First-principles data

Within r²SCAN+rVV10, Tl2InGaTe4 (I-42m) is found to have a crystallographic density D_x of 7.21 g/cc, an energy above the lowest-energy combination of other phases of 3 meV per atom and an E_coh of 3.01 eV atom⁻¹.
Within r²SCAN, Ni6GaTe2 (#107) is found to have a crystallographic density D_x of 8.68 g/cc, an energy above the lowest-energy combination of other phases of 52 meV per atom, an E_coh of 4.12 eV atom⁻¹ and a DOS at the Fermi level of 0.53 per eV per atom.
Within r²SCAN, GaAlO3 (#160) is found to have a crystallographic density D_x of 5.06 g/cc, an energy above the lowest-energy combination of other phases of 50 meV per atom and an E_coh of 5.64 eV atom⁻¹.
Within r²SCAN+rVV10, layered hexagonal AlN is found to have a crystallographic density D_x of 3.52 g/cc, an energy above the lowest-energy combination of other phases of 107 meV per atom and an E_coh of 5.84 eV atom⁻¹. In experiments on AlN (P63mc), the cohesive energy is 263.6 kcal/mol. In experiments on AlN (wurtzite, P63mc), the density is 3.26 g/cm³ (300 K).
Within r²SCAN, MgCrHf2N4 (I-4m2) is found to have a crystallographic density D_x of 9.42 g/cc, an energy above the lowest-energy combination of other phases of 33 meV per atom, an E_coh of 6.15 eV atom⁻¹ and a DOS at the Fermi level of 0.15 per eV per atom.
Within r²SCAN+rVV10, HgBeCl3 (#12) is found to have a crystallographic density D_x of 4.38 g/cc, an energy above the lowest-energy combination of other phases of 34 meV per atom and an E_coh of 3.00 eV atom⁻¹.
Within r²SCAN, Rb2TiP2 (#72) is found to have a crystallographic density D_x of 2.92 g/cc, an energy above the lowest-energy combination of other phases of -49 meV per atom and an E_coh of 3.41 eV atom⁻¹.
Within r²SCAN+rVV10, AgSb2Se3Cl (#12) is found to have a crystallographic density D_x of 5.57 g/cc, an energy above the lowest-energy combination of other phases of 36 meV per atom and an E_coh of 2.97 eV atom⁻¹.
Within r²SCAN, antiferroelectric NaCN (#59) is found to have a crystallographic density D_x of 1.72 g/cc, an energy above the lowest-energy combination of other phases of 191 meV per atom and an E_coh of 4.79 eV atom⁻¹. As measured, NaCN (Fm-3m) has a density of 1.546 g/cm³.
Ba2BiScO6 (#225) was studied in r²SCAN, where its crystallographic density D_x equals 7.04 g/cc, its energy above the lowest-energy combination of other phases equals -98 meV per atom and its E_coh equals 5.42 eV atom⁻¹.
Within r²SCAN+rVV10, TlAcTe2 (#123) is found to have a crystallographic density D_x of 8.26 g/cc, an E_coh of 4.01 eV atom⁻¹ and a DOS at the Fermi level of 0.028 per eV per atom.
ZrCu (#221) was studied in r²SCAN, where its crystallographic density D_x equals 7.40 g/cc, its energy above the lowest-energy combination of other phases equals 45 meV per atom, its E_coh equals 4.90 eV atom⁻¹ and its DOS at the Fermi level equals 0.51 per eV per atom. Measurements on ZrCu (amorphous, metallic glass) find a density of 7.33 g/cm³.
Sr2Pt (#225) was studied in r²SCAN+rVV10, where its crystallographic density D_x equals 6.30 g/cc, its E_coh equals 4.01 eV atom⁻¹ and its DOS at the Fermi level equals 0.092 per eV per atom.
Within r²SCAN, Rh2BeZn (#123) is found to have a crystallographic density D_x of 9.72 g/cc, an energy above the lowest-energy combination of other phases of 30 meV per atom, an E_coh of 4.54 eV atom⁻¹ and a DOS at the Fermi level of 0.60 per eV per atom.
Within r²SCAN, CoSn-type RhPb is found to have a crystallographic density D_x of 12.28 g/cc, an E_coh of 4.28 eV atom⁻¹ and a DOS at the Fermi level of 0.32 per eV per atom.
CaMoN2 (#194) was studied in r²SCAN, where its crystallographic density D_x equals 6.07 g/cc and its E_coh equals 5.41 eV atom⁻¹.
NaTaMoO6 (#146) was studied in r²SCAN, where its crystallographic density D_x equals 5.74 g/cc and its E_coh equals 6.02 eV atom⁻¹.
Within r²SCAN+rVV10, LiAlCl4 (P2/c) is found to have a crystallographic density D_x of 2.47 g/cc, an energy above the lowest-energy combination of other phases of 50 meV per atom and an E_coh of 3.67 eV atom⁻¹.
Within r²SCAN+rVV10, Li2Sn5 (#127) is found to have a crystallographic density D_x of 6.23 g/cc, an energy above the lowest-energy combination of other phases of 13 meV per atom, an E_coh of 3.12 eV atom⁻¹ and a DOS at the Fermi level of 0.37 per eV per atom.
K2PdH2 (Fdd2) was studied in r²SCAN, where its crystallographic density D_x equals 2.68 g/cc and its E_coh equals 2.37 eV atom⁻¹.
Within r²SCAN+rVV10, CaSn (#63) is found to have a crystallographic density D_x of 4.41 g/cc, an energy above the lowest-energy combination of other phases of -46 meV per atom, an E_coh of 3.61 eV atom⁻¹ and a DOS at the Fermi level of 0.41 per eV per atom.
Na2O2 (I41/a) was studied in r²SCAN+rVV10, where its crystallographic density D_x equals 2.32 g/cc and its E_coh equals 3.06 eV atom⁻¹. Experimentally, Na2O2 (hexagonal, P-62m) has a density of 2.6 g/cm³.
AgBiF4 (#141) was studied in r²SCAN+rVV10, where its crystallographic density D_x equals 7.30 g/cc, its energy above the lowest-energy combination of other phases equals 31 meV per atom and its E_coh equals 3.69 eV atom⁻¹.
Within r²SCAN+rVV10, KNaSeS2 (#36) is found to have a crystallographic density D_x of 2.79 g/cc and an E_coh of 3.06 eV atom⁻¹.
YMg2ZnN3 (#194) was studied in r²SCAN, where its crystallographic density D_x equals 4.51 g/cc and its E_coh equals 4.37 eV atom⁻¹.
Within r²SCAN+rVV10, NaCaP (#62) is found to have a crystallographic density D_x of 2.31 g/cc and an E_coh of 3.28 eV atom⁻¹.
Within r²SCAN+rVV10, Cu3ZnScTe4 (#215) is found to have a crystallographic density D_x of 5.97 g/cc and an E_coh of 3.58 eV atom⁻¹.
K2MoS2 (#148) was studied in r²SCAN, where its crystallographic density D_x equals 3.16 g/cc and its E_coh equals 3.50 eV atom⁻¹.
Within r²SCAN+rVV10, KSb3O4Cl2 (#38) is found to have a crystallographic density D_x of 4.99 g/cc, an energy above the lowest-energy combination of other phases of 26 meV per atom and an E_coh of 3.90 eV atom⁻¹.
Li2NiH2 (#139) was studied in r²SCAN, where its crystallographic density D_x equals 2.94 g/cc, its energy above the lowest-energy combination of other phases equals 97 meV per atom, its E_coh equals 2.77 eV atom⁻¹ and its DOS at the Fermi level equals 0.11 per eV per atom.
Within r²SCAN, MgNi2B2 (I4/mmm) is found to have a crystallographic density D_x of 5.55 g/cc, an energy above the lowest-energy combination of other phases of 86 meV per atom, an E_coh of 4.93 eV atom⁻¹ and a DOS at the Fermi level of 0.59 per eV per atom.
La5MgPtCu (#38) was studied in GGA-PBE, where its crystallographic density D_x equals 6.84 g/cc, its energy above the lowest-energy combination of other phases equals 53 meV per atom, its E_coh equals 4.31 eV atom⁻¹ and its DOS at the Fermi level equals 1.26 per eV per atom.